compound & space group & case & method & energy of hydrolysis to NH3 [eV per H₂O] \\
\hline
GeSi2N4 & Fd-3m & anion: N & r2SCAN & -1.22 \\
W31N48 & P-31m & anion: N & r2SCAN & -0.86 \\